Computed values

CaEu2Al6Ge6 [P-31m], -4.5% biaxial strain in the (0001) plane; DFT (PBEsol); magnetic moment 0.92 μB/atom
Mg$_3$CoO$_4$ [Cmmm]; r2SCAN meta-GGA; magnetic moment 0.38 μB/atom